## monoclinic HfO2 (P21/c), P on O's site, threefold O site, charge -1, P relaxed off the site
r2SCAN results
closest P···Hf contact distance among Hf atoms adjacent to P or to its site before relaxation: 2.37 Å
P–Hf stretching force constant for the nearest Hf among the neighbors of P and of its initial site: 13.1 eV/Å²
interatomic distance from P to its 2nd nearest Hf among the neighbours of P and of its original site: 2.37 Å
spring constant for stretching between phosphorus and the 2nd closest hafnium atom adjacent to it or to its initial position: 12.0 eV/Å²
phosphorus–hafnium separation (3rd closest Hf atom neighbouring P or its initial position): 2.56 Å
P–Hf stretching force constant for the 3rd nearest Hf among the neighbors of P and of its initial site: 5.1 eV/Å²